{"compound": "beta-SiC", "system": "O atom occupying a C lattice site adjacent to a Si vacancy defect (O_C–Vac_Si), 3C polytype, charge 0, spin 1, about C3v symmetry, nucleus: C with 4 Si at 1.88 to 1.91 Å, 2.98 Å from the atom with the most spin, mean of 3 alike", "method": "r2SCAN on HSE06 geometries", "remark": "in a test radical the isotropic part was over 25% off the all-electron value", "isotropic ¹³C hyperfine coupling a [MHz]": 6.38, "axial ¹³C hyperfine coupling b (A∥ = a + 2b) [MHz]": 1.49}